First-principles data

Within HSE06, nitrogen substituting for oxygen together with added hydrogen near the amorphous SiO2/amorphous InGaZnO4 interface (z = 1.1 Å into amorphous InGaZnO4, with z = 0 at interface 2) (remark: one site in one model; a metastable level; the glass itself may hold the carrier; the passivant doesn't stay bonded at the defect; the defect moves or rebonds away from this site; includes a wider rearrangement of the stack; an unsure charge correction; its depth differs with its charge; this method missed its lab check) is found to have an ε(+5/+4) − E_VBM, a-InGaZnO4 of 2.34 eV and an ε(+4/+2) − E_VBM, a-InGaZnO4 of 1.86 eV.